* C₁₃H₁₈N₂O₂S in No. 2: r²SCAN+rVV10 average atomic basin volume of carbon from Bader analysis 9.6 Å3, average atomic basin volume of hydrogen from Bader analysis 6.4 Å3, average atomic basin volume of oxygen from Bader analysis 17.4 Å3, average atomic basin volume of nitrogen from Bader analysis 13.5 Å3, average atomic basin volume of sulfur from Bader analysis 5.6 Å3
* RDP (rubidium dihydrogen phosphate) in No. 122: DFT-r2SCAN average atomic basin volume of rubidium from Bader analysis 26.9 Å3, average atomic basin volume of hydrogen from Bader analysis 1.1 Å3, average atomic basin volume of phosphorus from Bader analysis 2.9 Å3, average atomic basin volume of oxygen from Bader analysis 17.6 Å3